Calculated properties

- rhombohedral Li₂GeMoO₆ (space group R3): TASK calculated TASK band gap indirectness (E_dir − Eg) 0.28 eV
- Hg(SCN)2 (space group C2/m): TASK calculated TASK band gap indirectness (E_dir − Eg) 0.14 eV
- AgMoO2(PO4) (space group C2): TASK calculated TASK band gap indirectness (E_dir − Eg) 0.07 eV
- monoclinic Li₄BN₂(N₃) (space group P2/m): TASK calculated TASK band gap indirectness (E_dir − Eg) 0.11 eV
- rhombohedral strontium tellurite (space group R3c): TASK calculated TASK band gap indirectness (E_dir − Eg) 0.05 eV
- monoclinic Zn₄N₂BrCl (space group P2₁): TASK calculated TASK band gap indirectness (E_dir − Eg) 0.01 eV
- tetragonal LiYCl₄ (space group I4₁/a): TASK calculated TASK band gap indirectness (E_dir − Eg) 0.02 eV
- Li2HfN2 (space group P-3m1): TASK calculated TASK band gap indirectness (E_dir − Eg) 0.88 eV